DFT results

Q: What does HSE give for a P-on-As substitution in tetragonal AgIn₃As₂S₂ (P4̄m2, no. 115) (1 in 8) (remark: doubtful: it includes the strain energy of another functional's geometry)?
A: The substitution energy is 0.02 eV.